Within PET-OMat-S (machine-learned potential), trigonal SiNbAlC (P-3m1) is found to have a shear modulus (VRH average) of 30.72 GPa, an E_VRH of 85.53 GPa, an elastic stiffness constant C11 of 252.5 GPa, an elastic stiffness constant C12 of 88.11 GPa, an elastic stiffness constant C13 of 70.80 GPa and an elastic stiffness constant C33 of 230.4 GPa.